{"formula": "SnPb2S3", "sg": "Imm2, No. 44", "case": "(100) surface plane, 8.3 Å film", "xc": "PBEsol", "electron affinity χ [eV]": 3.62}
{"formula": "ordered LaNi2In0.5Ga1.5", "sg": "P-4m2, No. 115", "case": "neutral antisite Ga on the La sublattice, 30-atom cell, from the pure elements", "xc": "HSE06", "remark": "doubtful: it includes the strain energy of another functional's geometry", "E_f [eV]": 2.90}
{"formula": "Sn2InAg3", "sg": "Cmcm, No. 63", "case": "(010) surface plane, 4.3 Å film", "xc": "r²SCAN", "average nearest-neighbor distance [Å]": 2.758, "z_max − z_min of the slab's atomic positions [Å]": 4.547, "shortest nearest-neighbor distance [Å]": 2.654}
{"formula": "AlAu2Ag4Cu2", "sg": "Cm, No. 8", "xc": "SG4", "remark": "doubtful: it includes the strain energy of another functional's geometry", "energy of mixing ΔE_mix (reference states: Ag4Au4Al and Cu4Ag4Al, both in space group Cm) [meV per atom]": -11.36}